{"formula": "Cu2SiTe3", "sg": "No. 44", "xc": "r2SCAN", "calculated bandgap energy [eV]": 0.00}
{"formula": "WTc", "sg": "No. 221", "xc": "r2SCAN", "calculated bandgap energy [eV]": 0.00}
{"formula": "CaGa2Se2Br2", "sg": "No. 156", "xc": "HSE06", "calculated bandgap energy [eV]": 1.89}
{"formula": "LaFe3O6", "sg": "No. 12", "xc": "r2SCAN+U", "calculated bandgap energy [eV]": 1.81}
{"formula": "Li10Hf2MoN8", "sg": "No. 11", "xc": "DD-r2SCANH with spin-orbit coupling", "calculated bandgap energy [eV]": 3.65}
{"formula": "calcium pyroniobate (Ca2Nb2O7)", "sg": "No. 33", "xc": "r2SCAN", "calculated bandgap energy [eV]": 2.08, "experimental value": "Ca2Nb2O7 (phase not stated): band gap = 4.3 eV (powder)"}
{"formula": "YbAuAl", "sg": "No. 62", "xc": "r2SCAN", "calculated bandgap energy [eV]": 0.00}
{"formula": "LiCa2AlH2", "sg": "No. 115", "xc": "r2SCAN", "calculated bandgap energy [eV]": 0.00}
{"formula": "V2CrB6", "sg": "No. 191", "xc": "PBEsol", "calculated bandgap energy [eV]": 0.00}
{"formula": "AgAuBr2", "sg": "No. 5", "xc": "HSE06", "calculated bandgap energy [eV]": 2.89}
{"formula": "In2Te3", "sg": "Cc", "xc": "HSE06", "calculated bandgap energy [eV]": 1.21, "experimental value": "In2Te3 (F-43m): band gap = 1.0 eV (298 K)"}
{"formula": "Rb3TaO4", "sg": "Cm", "xc": "HSE06", "calculated bandgap energy [eV]": 5.05}
{"formula": "SrAgP", "sg": "No. 194", "xc": "HSE06", "calculated bandgap energy [eV]": 0.90}
{"formula": "cesium zinc phosphate (CsZnPO4)", "sg": "No. 62", "xc": "r2SCAN", "calculated bandgap energy [eV]": 4.77}
{"formula": "KAg2VO4", "sg": "I-42m", "xc": "HSE06", "calculated bandgap energy [eV]": 2.58}
{"formula": "CaPdH", "sg": "Cmcm", "xc": "r2SCAN", "calculated bandgap energy [eV]": 0.00}
{"formula": "potassium tetrafluoroargentate(III) (KAgF4)", "sg": "No. 140", "xc": "r2SCAN", "calculated bandgap energy [eV]": 2.20}
{"formula": "InZrS3Cl", "sg": "No. 11", "xc": "r2SCAN", "calculated bandgap energy [eV]": 1.70}
{"formula": "KScSeS", "sg": "No. 166", "xc": "HSE06", "calculated bandgap energy [eV]": 2.09}
{"formula": "Ni3CdBiS2", "sg": "No. 166", "xc": "r2SCAN", "calculated bandgap energy [eV]": 0.00}
{"formula": "LiTaO2", "sg": "No. 194", "xc": "HSE06", "calculated bandgap energy [eV]": 2.72}
{"formula": "ThTe2I2", "sg": "No. 2", "xc": "HSE06", "calculated bandgap energy [eV]": 1.90}
{"formula": "lithium metasilicate (Li2SiO3)", "sg": "No. 36", "xc": "G0W0 with spin-orbit coupling", "calculated bandgap energy [eV]": 8.98}
{"formula": "CaBi2Sb2O9", "sg": "No. 42", "xc": "r2SCAN", "calculated bandgap energy [eV]": 1.67}
{"formula": "CaMnSn", "sg": "No. 129", "xc": "HSE06", "calculated bandgap energy [eV]": 0.47}
{"formula": "silver tungsten sulfide (Ag2WS4)", "sg": "No. 82", "xc": "r2SCAN", "calculated bandgap energy [eV]": 0.88}
{"formula": "elpasolite Cs2LiLaCl6", "sg": "Fm-3m", "xc": "G0W0 with spin-orbit coupling", "calculated bandgap energy [eV]": 7.94}
{"formula": "CsAuF2", "sg": "No. 123", "xc": "HSE06", "calculated bandgap energy [eV]": 3.91}
{"formula": "LiScS2", "sg": "No. 164", "xc": "HSE06", "calculated bandgap energy [eV]": 2.36}
{"formula": "Na2Zn2AsP", "sg": "No. 187", "xc": "r2SCAN+rVV10", "calculated bandgap energy [eV]": 1.26}
{"formula": "LiAgTe", "sg": "No. 62", "xc": "HSE06", "calculated bandgap energy [eV]": 1.36}
{"formula": "NaLiZnSe2", "sg": "Amm2", "xc": "DD-r2SCANH with spin-orbit coupling", "calculated bandgap energy [eV]": 3.34}